Computed values

WS2, sheet | GFN1-xTB (tight binding) | lowest optical phonon at the zone centre (negative if imaginary) 308.4 cm⁻¹
tetragonal Sc2ZrIn (space group No. 123) | hybrid DFT (HSE06) | lowest optical phonon at the zone centre (negative if imaginary) 110.9 cm⁻¹
C10H4Br2N4S4 (space group P21/c), at 1 GPa | r²SCAN+D3(BJ) | lowest optical phonon at the zone centre (negative if imaginary) 35.58 cm⁻¹
triclinic C4H4GaI3N2 (space group No. 2), P = 6 GPa | rVV10 | lowest optical phonon at the zone centre (negative if imaginary) 35.50 cm⁻¹
ScZr4TiSn4 (space group P4/m) | DFT-PBEsol | lowest optical phonon at the zone centre (negative if imaginary) 80.58 cm⁻¹
tetragonal Ca3Sc2O6 (space group No. 139) | MACE-MPA-0+D3(BJ) (machine-learned potential) | lowest optical phonon at the zone centre (negative if imaginary) -108.5 cm⁻¹
orthorhombic Pt3CuNi4 (space group No. 25) | DFT-PBEsol | lowest optical phonon at the zone centre (negative if imaginary) 48.78 cm⁻¹
cubic CaNiO3 (space group No. 221) | HSE12s | lowest optical phonon at the zone centre (negative if imaginary) 118.8 cm⁻¹
hexagonal YZr3N4 (space group No. 194) | PET-OMAD-S (machine-learned potential) | lowest optical phonon at the zone centre (negative if imaginary) 65.30 cm⁻¹
cubic NbMo4Co (space group No. 216) | DFT-PBEsol (remark: not the ground state) | lowest optical phonon at the zone centre (negative if imaginary) 60.42 cm⁻¹
AuPd2CoSn2 (space group P3m1) | PET-OMat-S (machine-learned potential) | lowest optical phonon at the zone centre (negative if imaginary) 61.94 cm⁻¹
CsRbH2 (space group P4/mmm), +2.4% biaxial strain in the (110) plane, other dimensions held | DFT-PBEsol | lowest optical phonon at the zone centre (negative if imaginary) 19.19 cm⁻¹ | mean electronic relative permittivity 3.628 | long-wavelength refractive index (mean over directions) 1.905